CaBi2 (Cmcm), (001) surface, 4.5 Å film by DFT (PBEsol) => density of states N(E) averaged over approximately EF ± 0.2 eV 0.837 states/eV per atom